Simulation summary

DFT-r2SCAN gives the AlPtTb (101) surface (#62) (top layer TbPt, then Tb) a surface energy of 1.32 J/m2.